Simulation summary

PBE+D3 predicts that Cd3BaO4 in Pm-3m (remark: doubtful: the cell and its end members may not have kept one structure) has an alloy formation enthalpy from the Fm-3m parent compounds CdO and BaO of 189.4 meV/atom.